Computed values

Formula  Symmetry  Functional  Result
ScZrCu  I4mm  r²SCAN  average QTAIM atomic volume of Sc 13.1 Å^3; average QTAIM atomic volume of Zr 23.3 Å^3; average QTAIM atomic volume of Cu 21.5 Å^3
Na₂BeB₂O₅  C2/c  r²SCAN  average QTAIM atomic volume of Na 8.3 Å^3; average QTAIM atomic volume of Be 1.4 Å^3; average QTAIM atomic volume of B 1.6 Å^3; average QTAIM atomic volume of O 16.3 Å^3
Mo₂P₃  P6̄m2  r²SCAN  average QTAIM atomic volume of Mo 13.7 Å^3; average QTAIM atomic volume of P 16.9 Å^3
Cs₃NaU₃S₈  R3̄m  r2SCAN+rVV10  average QTAIM atomic volume of Cs 37.4 Å^3; average QTAIM atomic volume of Na 9.2 Å^3; average QTAIM atomic volume of U 19.9 Å^3; average QTAIM atomic volume of S 33.2 Å^3
Ba₃Mn₂Ge₄O₁₄  C2  r2SCAN+U  average QTAIM atomic volume of Ba 24.0 Å^3; average QTAIM atomic volume of Mn 8.3 Å^3; average QTAIM atomic volume of Ge 8.0 Å^3; average QTAIM atomic volume of O 15.2 Å^3
PdO₂  Pnnm  r²SCAN  average QTAIM atomic volume of Pd 10.8 Å^3; average QTAIM atomic volume of O 10.2 Å^3
ScNi4Sn6  I-42m  r²SCAN  average QTAIM atomic volume of Sc 12.9 Å^3; average QTAIM atomic volume of Ni 14.5 Å^3; average QTAIM atomic volume of Sn 23.0 Å^3
NbMoB3  Cmcm  r²SCAN  average QTAIM atomic volume of Nb 11.1 Å^3; average QTAIM atomic volume of Mo 12.8 Å^3; average QTAIM atomic volume of B 8.1 Å^3